Computed values

fcc cobalt metal (+1.5% uniaxial strain along [111], other dimensions held) was studied in MEAM (force field), where its strain energy equals 2.560 meV/atom and its uniaxial stress (tension positive) equals 4.867 GPa. Nb2W2Mo in Cm, monoclinic (+1.5% biaxial strain in the (001) plane) was studied in PET-OMat-S (machine-learned potential), where its strain energy equals 6.702 meV/atom and its direction-averaged in-plane stress σip (positive for tension) equals 4.334 GPa. Within CHGNet 0.3.0 (machine-learned potential), PtNi2Al3 in Fmm2, orthorhombic (+2.4% uniaxial strain along [100], other dimensions held) is found to have a strain energy of 4.964 meV/atom and a uniaxial stress (tension positive) of 4.515 GPa. Within DFT-PBEsol, Al2NP in P3m1, trigonal (-1.2% biaxial strain in the (0001) plane) is found to have a strain energy of 2.751 meV/atom and a direction-averaged in-plane stress σip (positive for tension) of -2.462 GPa. barium boride in Pm-3m, cubic (-3.6% biaxial strain in the (110) plane) was studied in DFT-PBEsol, where its strain energy equals 35.28 meV/atom and its direction-averaged in-plane stress σip (positive for tension) equals -15.26 GPa. Within DFT (r2SCAN), Ba2ZrTiO6 in Fm-3m (+2% biaxial strain in the (001) plane, other dimensions held) is found to have a strain energy of 13.35 meV/atom and a direction-averaged in-plane stress σip (positive for tension) of 7.365 GPa. Pb6W2O10Br3Cl in Amm2, orthorhombic (+1% uniaxial strain along [001]) was studied in PET-OMat-S (machine-learned potential), where its strain energy equals 0.186 meV/atom and its uniaxial stress (tension positive) equals 0.297 GPa. Within TPSS, SiSn in R-3m, rhombohedral (+2% biaxial strain in the (11-20) plane) is found to have a strain energy of 8.531 meV/atom and a direction-averaged in-plane stress σip (positive for tension) of 2.408 GPa. Within MACE-MPA-0 (machine-learned potential), Sn2GeSiO8 in Cmmm, orthorhombic (-1% biaxial strain in the (010) plane) is found to have a strain energy of 4.229 meV/atom and a direction-averaged in-plane stress σip (positive for tension) of -6.513 GPa. Within DFT-PBE, O3-NaScO2 (-1.2% uniaxial strain along [0001]) is found to have a strain energy of 0.990 meV/atom and a uniaxial stress (tension positive) of -1.937 GPa. Within PBE+D3, demicheleite-(Br) (bismuth sulfide bromide) (-1.5% biaxial strain in the (100) plane) is found to have a strain energy of 2.619 meV/atom and a direction-averaged in-plane stress σip (positive for tension) of -1.034 GPa. Within DFT-PBEsol, Cs2ZnSeSO6 in R-3m, rhombohedral (+0.5% biaxial strain in the (0001) plane) is found to have a strain energy of 0.284 meV/atom and a direction-averaged in-plane stress σip (positive for tension) of 0.677 GPa.